Crystal & Symmetry & System & Method & Remark & Result \\
\hline
shorted MIM capacitor with Pt(110) electrodes and a tetragonal (P42/nmc) ZrO2(100) dielectric & - & 8 cation planes thick, clamped to the polar phase's lattice, pseudocubic indices, fourfold axis in the plane along the polar phase's long axis, fcc Pt strained to fit the film, abrupt single-domain model, at the wider of its two interfaces & r2SCAN+rVV10 & not checked against measurements; the electrode is strained by up to 5.3%; an electrode reconstructed & O(film)–Pt(electrode) contacts per unit interface area 7.5 per nm²; shortest contact distance between film O and electrode Pt atoms 2.03 Å; average O(film)–Pt(electrode) bond length 2.06 Å; Zr(film)–Pt(electrode) contacts per unit interface area 15.0 per nm²; shortest contact distance between film Zr and electrode Pt atoms 2.77 Å; average Zr(film)–Pt(electrode) bond length 3.13 Å \\
an O vacancy near the interface of GeO2 on Ge(001) & - & 5.1 Å into the amorphous GeO2 from interface 2, total charge 0, reaction: Ge-Ge + H2O → Ge-OH + H-Ge & r²SCAN & one path at one site in one model; may include a change elsewhere in the stack; not checked against measurements & initial-state energy, EIS, with the lone neutral site and H2O in the gas phase as the energy zero -0.55 eV; final-state energy relative to the isolated neutral site and gas-phase H2O -1.17 eV \\
hydrogen interstitial in a-Ga2O3 & - & 180-atom sample no. 4 & HSE06 (relaxed in HSE06) + transition-state theory with r2SCAN prefactors & a learned potential made the glass; the activation energy is too high, to judge by measurements & log10 of the defect diffusion coefficient in cm²/s at 100 °C, with the Fermi level at the CBM and trapping at charge -1 -20.5; log10 of the defect diffusion coefficient in cm²/s at 200 °C, with the Fermi level at the CBM and trapping at charge -1 -16.4; log10 of the defect diffusion coefficient in cm²/s at 300 °C, with the Fermi level at the CBM and trapping at charge -1 -13.7 \\
monoclinic HfO2 & P2_1/c, No. 14 & complex of a Ti atom occupying a Hf lattice site and an O monovacancy (Ti_Hf–V_O), on the O site with 4 Hf neighbours at a mean 2.20 Å, net spin 1 μB at charge -1 and 2 μB at charge -2 & HISS & the host also self-traps holes; such values missed their lab check & classical (Franck-Condon) emission energy for radiative hole capture at charge -2 4.88 eV \\
ZrHfO4 & Pc, No. 7 & complex of a Sc atom occupying a Hf lattice site and a Ta atom occupying a Hf lattice site (Sc_Hf–Ta_Hf), polar orthorhombic phase, Hf and Zr in alternate (001) planes, charge -1, spin 1/2, about C1 symmetry, nucleus: O with 2 Zr at 2.13 to 2.20 Å, 1 Sc at 2.15 Å and 1 Ta at 2.20 Å, 2.2 Å from the atom with the most spin & r2SCAN on HSE06 geometries & - & ¹⁷O nuclear quadrupole coupling e²Qq/h 0.97 MHz; Voronoi spin population of the atom 0.035 electrons \\
bare Co(0001) surface & - & O atom (bonded to C, and to 3 Co of the surface) of intact adsorbed acetone, coverage 1.19 per nm² & RPBE ΔSCF on r2SCAN+rVV10 geometries & - & BE(O 1s) relative to the Fermi edge with single-line experimental calibration 531.46 eV \\
threefold-coordinated Ge with a dangling bond, bonded to two Ge and one Si, near the interface of SiO2 on strain-relaxed Si0.25Ge0.75(001) & - & 0.5 Å into the Si0.25Ge0.75 from interface 2, total charge 0, reaction: Ge• + H2O → Ge-OH + H & HISS & one path at one site in one model; the released atom ends up bonded, not free; an end point may not be fully relaxed; more than one step, with one saddle converged; not checked against measurements & ETS − EIS 2.05 eV \\
rhombohedral (R3m) InGaZnO4 in which 6.25% of the Zn is replaced by Y ([Y] = 7.7×10²⁰ cm⁻³) & - & crystal with Ga and Zn in separate layers, periodic array of neutral dopants, at the undoped r2SCAN lattice, no spin-orbit coupling & r²SCAN & not checked against measurements & band velocity at EF normalised to the undoped value after correction for band folding by the dopant array 0.99; unfolded spectral weight at the Fermi wave vector kF 98 %; proportion of the band's wavefunction weight on Y sites at E = EF 0.6 %; projected weight of the undoped band on the atom to be replaced, at the Fermi surface 0.5 % \\
H-Ge(111) surface with each top Ge atom singly terminated & - & etch step (*Ge)2GeCl2 + HCl(g) → (*Ge)GeCl3 + *GeH (HCl breaking the Ge-Ge back bond; once the site has reacted with 1 HCl), 1.25 nm² cell & HSE06-D3(BJ)//r2SCAN+rVV10 with a ωB97M-V cluster correction & r2SCAN+rVV10 missed its lab check on barriers & activation barrier relative to the adsorbed reactants 2.22 eV; TS energy relative to isolated reactants 1.97 eV; backward activation energy Ea,b 1.97 eV \\
Rh(100) with adsorbed CHCCHCHCC & - & - & RPBE//rev-vdW-DF2 & the same calculation in rev-vdW-DF2 missed its lab check & E_form using CH4 gas and H2 gas as references 7.54 eV \\
Si(111), with one Cl on each top Si atom & - & one impact of a neutral 25 eV Ar atom, incident along the normal, aimed at a point 0.1 Å from the highest Si atom, on a line that passes 0.10 Å from Cl 2.1 Å above the top and 0.10 Å from Si at the top, slab at 0 K, depths below the host's highest atom, negative above it & r2SCAN molecular dynamics & one trajectory, not a mean & instantaneous slab kinetic energy (t = 68.8 fs) 15.57 eV; instantaneous slab kinetic energy (t = 97.2 fs) 9.44 eV; instantaneous slab kinetic energy (t = 128.1 fs) 3.15 eV; instantaneous slab kinetic energy (t = 170.1 fs) 3.29 eV; instantaneous slab kinetic energy (t = 506.1 fs) 1.95 eV \\
reaction [GaI2(H2O)4]⁺ (octahedral, singlet) → [GaI2(H2O)3]⁺ (trigonal bipyramidal, singlet) in water & - & balanced by liquid water & ωB97M-V/SMD//B3LYP-D4 with no outer waters & not checked against measurements & ΔG°(25 °C) -0.1 kJ/mol \\
the aqueous cleavage of the Si-N bond of Si(NH2)2-NH in the ring Si(NH2)2NH(SiH2NH)3 (a cluster model of silicon nitride) by H3PO4 & - & 3 further explicit waters, etchant at 1 mol/L, associative path & ωB97M-V/SMD//B3LYP-D4 & this method missed its lab check & reactant complex (RC) electronic energy relative to infinitely separated reactants -94.4 kJ/mol; electronic energy change from the separated reactants to the first transition state (forming the Si-O bond) -61.2 kJ/mol; electronic energy change from the separated reactants to the first intermediate (adduct) -113.9 kJ/mol; Eel(TS2, H transfer) − Eel(separated reactants) -107.5 kJ/mol; electronic energy of the adduct intermediate IM2 with respect to the separated reactants -134.2 kJ/mol; ΔE(TS3, Si–N cleavage) relative to isolated reactants -104.6 kJ/mol \\
one F atom replacing one O atom in amorphous In-Ga-Zn oxide (In:Ga:Zn atomic ratio 5:1:6) & - & - & HISS & a learned potential made the glass; not checked against measurements; the sites that gave a value needn't be typical & site-to-site standard deviation of the oxygen vacancy filling energy (from ½F2, charge +2 → +1, EF at the conduction band minimum) 0.54 eV \\
freestanding (111)-oriented HfO2 thin film 6 cation layers thick, cut from the ferroelectric orthorhombic Pca2_1 phase & - & polar axis c, with 1 × (OH⁻ added on the positive face and H⁺ added on the negative face), doped with 1 Ti for Hf per 45 Å² cell, dopants in the outermost cation layer at the polarization's positive face & r2SCAN on r2SCAN+rVV10 geometries & the same calculation in r2SCAN+rVV10 missed its lab check & E_seg (vs. middle of the film, negative = favorable) -0.382 eV per Ti \\
bixbyite In2O3 & Ia-3 & Mg on In's site next to Ti on In's site, charge +1, spin 1/2, on the In site with 6 O at a mean 2.18 Å and the In site with 6 O at a mean 2.19 Å, about C1 symmetry, nucleus: O with 1 Ti at 1.93 Å, 1 In at 2.36 Å and 1 Mg at 2.48 Å, with the most spin & HSE06 & a lower, rearranged state exists & principal component of A(¹⁷O) with the smallest absolute value 42.3 MHz; ¹⁷O A-tensor eigenvalue of intermediate magnitude 44.3 MHz; largest-magnitude principal value of the ¹⁷O hyperfine tensor -258 MHz; core spin-polarisation contribution to A_iso(¹⁷O) 88.9 MHz \\
AlSb (F-43m) with Te on 6.25% of the Sb sites (1.1×10²¹ cm⁻³) & - & periodic array of neutral dopants, at the undoped r2SCAN+rVV10 lattice, no spin-orbit coupling & r²SCAN & the same calculation in HSE06 missed its lab check; the sampled k-points may miss some valleys & Fermi level relative to the valence band maximum 1.747 eV; electron conductivity effective mass 0.422 m_e; bare plasma energy 1.87 eV \\
the reaction Pt(CH2)(CH3)(CO)2* → Pt(CH3)(CO)2* + CH2* on Pt(111) & - & - & rev-vdW-DF2 & the barrier may be far too high, as the path may not begin at the reactant's lowest pose & breaking Pt-C bond distance at the TS 2.37 Å; transition-state imaginary-mode wavenumber with immobile slab atoms, sign dropped 250 cm^-1; net adsorbate charge at the transition state from Bader analysis -0.08 e; ZPE correction to the forward barrier -0.04 eV \\
MgO & Fm-3m, No. 225 & Cu atom occupying a Mg lattice site (Cu_Mg), net spin 2 μB at charge +1 and 1 μB at charge 0 & DD-r2SCAN + one-dimensional multiphonon theory with HSE06 coupling & other routes probably dominate; such values missed their lab check badly, and real capture can be far faster & hole capture cross-section σp at 300 K via direct multiphonon emission, defect charge q = 0 before capture 6.6e-21 cm² \\
4H-SiC & - & complex of a Sc atom occupying a Si lattice site and an interstitial H atom (Sc_Si–H_i), 4H polytype, charge -2, on the Si site with 4 C at 1.88 to 1.89 Å, atom: C with 3 Si at 1.80 to 1.83 Å and 1 Sc at 2.13 Å, 2.1 Å from the defect & PBEsol ΔSCF on r2SCAN geometries & such values missed their lab check & C 1s core-level shift relative to the same site in the perfect crystal -1.84 eV; C 1s core-level binding energy shift relative to the average over C sites in the perfect crystal -1.87 eV \\
wurtzite Zn0.67Mg0.33O doped with Al (8.33% of cation sites), charge-compensated by cation vacancies (4.17% of cation sites) & - & stress-free, one quasi-random Zn26Mg16Al4O48 cell, uniform polarization reversal through the layered hexagonal structure & PBEsol & not checked against measurements & polarization reversal barrier 32.4 meV per formula unit; energy offset of the reversed-polarization state from the starting state, without dopant migration 14.6 meV per formula unit \\
fluorinated wurtzite ZnO(10-10) with 11.9 F per nm² & - & F atom (in FXe; bonded to Xe) of reacted XeF2 (split into FXe (on O) and F (on Zn)), coverage 0.75 per nm² & r2SCAN ΔSCF on r2SCAN+rVV10 geometries & not checked against measurements; the surface is metastable, as it has a lower form; other products may be lower; less sure, as electrons probably drifted into a level that the hole pulls down & F 1s binding energy minus that of F bonded to Xe in gaseous XeF2 -1.42 eV; final-state effect on the F 1s core-electron binding energy shift from F bonded to Xe in gaseous XeF2 -2.09 eV \\
amorphous In-Zn-O with In:Zn = 1:3 & - & Zn atom (bonded to 4 O; 3.76 Å from the defect) at an O vacancy (charge 0; the missing O was bonded to 1 In and 3 Zn; nearest metals Zn at 1.5 Å, Zn at 1.5 Å, In at 2.1 Å, Zn at 2.5 Å and Zn at 3.0 Å) & r²SCAN & such values missed their lab check; a learned potential made the glass; it may ionize in a larger cell & electric quadrupole interaction constant C_Q(⁶⁷Zn) 17.2 MHz; quadrupole asymmetry parameter η 0.85 \\
bilayer of a-HfO2 on top of a-In2O3 & - & added N atom (bonded to 2 In at 2.08 to 2.11 Å and 2 Hf at 2.12 to 2.20 Å; 0.3 Å into the amorphous In2O3 from the interface) at an O vacancy with 2 N in place of 2 O beside it (charge +2; 0.6 Å into the amorphous In2O3 from the interface) in a stack & PBEsol ΔSCF on HSE06 geometries & atoms' shifts narrowly missed their lab check; one small model of the interface; includes a wider rearrangement of the stack & N 1s peak position (binding energy, amorphous In2O3 VBM at zero, calibrated to one experimental peak) 394.76 eV \\